Computed values

At the DFT-LDA level, B2 VRu shows a bulk modulus of 288 GPa.